First-principles data

| Formula | Space group | System | Functional | Remark | Result |
|---|---|---|---|---|---|
| PtAg2 | P2/m | (100) surface, 20.8 Å film | HSE06 | - | near-Fermi-level density of states (DOS, window half-width ≈ 0.2 eV) 0.305 states/eV per atom |
| La2Au4ZnGa3 | C222 | Zr substituting for La, 1 in 6 | r2SCAN+SOC | doubtful: it includes the strain energy of another functional's geometry | ΔE_sub 2.1 eV |
| AlBNP | R3m | neutral P vacancy, 64-atom cell, from the pure elements | rVV10 | - | ΔE_f 4.5 eV |
| chalcopyrite AgGaSe2 | I-42d | Ti substituting for Ga, 1 in 8 | PET-OMat-S+D3(BJ) (machine-learned potential) | - | ΔE_sub -0.5 eV |
| Sr2Ag | I4/mcm | (101) surface, 13.2 Å film | r²SCAN | - | electron work function 2.5 eV |
| Be12W | I4/mmm | - | OFR2 | - | near-Fermi-level density of states (DOS, window half-width ≈ 0.4 eV) 0.148 states/eV per atom |
| In2Ga3Al3N8 | R3m | cadmium substituting for aluminum (Cd_Al) (site 1 of 3), x_Cd = 11.1% | r²SCAN | - | a 3.038 Å; lattice parameter c 59.86 Å; doped-site bond distance d_avg, averaged over the 6 nearest neighbours 2.265 Å; relative change in volume per atom 2.238 % |
| CaZnSi2O6 clinopyroxene | - | gallium substituting for silicon (Ga_Si), 1/8 substitution | HSE06 | - | calculated largest eigenvalue gap in the neighborhood of the Fermi level 3.895 eV; calculated gap between the highest occupied and lowest unoccupied levels 1.876 eV; total spin moment per cell 1 μB; largest single-site spin moment (m_max) 0.779 μB |